First-principles data

When the (101) face of CrUO4 (chromium uranate) in Pbcn, #60 is calculated with r²SCAN, the surface energy is 1.31 J/m².